Q: What does DFT (PBEsol) give for Oᵢ (q = 0) in trigonal BaCd₂CSe (P3m1, No. 156) (-1% biaxial strain in the (0001) plane of the ordered structure, 30-atom supercell, referenced to the pure elements) (remark: doubtful: it includes the strain energy of another functional's geometry)?
A: The energy of formation is -3.19 eV.

Task: estimate the optB86b-vdW result for the (100) surface of NaN3 (C2/m) (14.8 Å film).
Answer: CBM depth below vacuum 1.60 eV

Q: What does vdW-DF-cx give for Si_Ge in beta-germanium(IV) nitride (1 out of 12) (remark: doubtful)?
A: The calculated width of the largest electronic gap close to E_F is 2.370 eV.

Q: What does SevenNet-l3i5 (machine-learned potential) give for Liᵢ (q = 0) in monoclinic In₄AlAsP₄ (Cm, No. 8) (30-atom cell, chemical potentials of the pure elements)?
A: The energy of formation is -0.46 eV.